Calculated properties

When the (11-20) surface of CdInAsS (space group R3m) (10.6 Å film) is calculated with EV93, the CBM depth below vacuum is 3.6 eV.
We ran DFT (PBEsol) on the (100) surface of Na2AgPO4 (space group I-42m) (9.6 Å film) and found that its CBM depth below vacuum is 3.5 eV.
When La substituting for Ba in BaMnAl3 (space group Pm-3m) (1 in 8) is calculated with hybrid DFT (HSE06) (remark: doubtful), the density of states N(E) averaged over approximately EF ± 0.4 eV is 0.255 states/eV per atom.
When the MoW₈Nb₂ (001) surface (space group C2/m) (d_slab = 20.5 Å) is calculated with r²SCAN+SOC, the density of states N(E) averaged over approximately EF ± 0.2 eV is 0.543 states/eV per atom.
We ran hybrid DFT (HSE06) on YbCs₂Cl₄ (space group I4/mmm) and found that its volume is 36 Å³ per atom.
When Al₁₂RhIr₃ (space group Imm2) is calculated with PET-MAD-S 1.6 (machine-learned potential), the formation energy per atom is -0.7 eV/atom.
We ran DFT (r2SCAN) on a 2D sheet of Pt₃TeS₂Se₃ (space group Cm) (N = 2 layers) (remark: doubtful) and found that its CBM depth below vacuum is 4.3 eV.
We ran DFT (LDA) on Rh substituting for Co in inverse Heusler Fe2CoSi (space group F-43m) (1 in 8) and found that its density of states N(E) averaged over approximately EF ± 0.4 eV is 0.768 states/eV per atom, its spin polarization P close to the Fermi level is -17.67 %, its total spin moment ms of the cell is 37.56 μB and its highest spin magnetic moment among all atomic sites is 2.522 μB.